First-principles data

- amorphous In-Ga-Zn-O (In:Ga:Zn = 2:2:1), Zn atom (bonded to 4 O; 3.90 Å from the defect) at interstitial H (charge -1; as H on metal; nearest metals Zn at 1.7 Å, Ga at 1.7 Å, Ga at 3.1 Å, Ga at 3.4 Å and Zn at 3.5 Å): LAK on r²SCAN geometries (remark: such values missed their lab check; a learned potential made the glass; usually not the lowest form at this charge) ⁶⁷Zn quadrupolar coupling constant C_Q -40.9 MHz
- Ge(111) with a monolayer of H (one on each outermost Ge atom), etch step (*Ge)3GeF + HF(g) + H2O(g) → (*Ge)2GeF2 + *GeH + H2O(g) (HF breaking the Ge-Ge back bond, with H2O as the proton's relay), simulation cell of 1.25 nm²: RPBE//r²SCAN+rVV10 (remark: not checked against measurements) energy change on co-adsorbing the two unreacted molecules (negative means bound) -0.44 eV, reaction energy ΔE$_{r}$ (free reactants → free products) 0.75 eV, E(adsorbed products) − E(separated reactants) 0.72 eV, desorption energy E$_{des}$ of the volatile product 0.04 eV
- zinc-blende ZnS [F-43m], interstitial H, in its lowest form at each charge: HSE06 hybrid DFT (remark: it may have changed its form; not checked against measurements) ε(+1/-1) − E$_{VBM}$ at -2% (001) biaxial strain, lowest-energy orientation 2.168 eV
- amorphous phase of InGaZnO$_{4}$ (3 K/ps quench), O atom (bonded to 3 In; 3.98 Å from the defect) at interstitial H (charge +1; as a hydroxyl; nearest metals Ga at 2.3 Å, Ga at 2.7 Å, In at 2.8 Å, Zn at 2.9 Å and In at 3.0 Å): HSE06 on r²SCAN geometries (remark: such values missed their lab check; a learned potential made the glass; includes a lasting rearrangement of the glass) C_Q(¹⁷O) 4.92 MHz
- interstitial O atom in the vicinity of the a-HfO$_{2}$/a-InGaZnO$_{4}$ interface, 0.5 Å into the amorphous HfO2 from interface 1, bonded to 1 O + 1 Zn at charge +2, bonded to 1 Hf + 1 In + 1 Zn at charge -2: r2SCAN meta-GGA (remark: one site in one model; the glass itself may hold the carrier; includes a wider rearrangement of the stack; the defect moves or rebonds away from this site; not converged with the cell's size; its depth differs with its charge; the same calculation in HSE06 missed its lab check) 0/-2 CTL referenced to the VBM of amorphous InGaZnO$_{4}$ 1.08 eV
- aqueous cleavage of the Si-O bond of Si(CH3)3-OSi(OH)3 (a cluster model of a silylated oxide or low-k film) by HCl, 1 M pre-complexed etchant, +3 explicit H2O, direct reaction, no adduct formed: ωB97M-V/SMD//B3LYP-D4 (remark: this method missed its lab check; the change with temperature is unreliable) Gibbs free energy of activation ΔG‡ at 80 °C for the greatest climb from the reactants or any previously reached minimum 105.3 kJ/mol, log10 of the Eyring rate constant per bond (s⁻¹) at 80 °C and 1 M preassociated etchant -2.7
- gaseous TaCl4(NEtMe)⁻, doublet, anion of: tetrachloro(ethylmethylamido)tantalum: ωB97X-D3(BJ) ZPE 3.148 eV
- the gas-phase reaction Al(OtBu)3 → Al(OtBu)2 + OtBu: a collision-limit estimate on ωB97M-V//PBE0-D3(BJ) (remark: not checked against measurements) maximum possible log10 k∞ at 200 °C, k∞ in s⁻¹ -34.1, maximum possible log10 k∞ at 300 °C, k∞ in s⁻¹ -24.4, maximum possible log10 k∞ at 400 °C, k∞ in s⁻¹ -17.6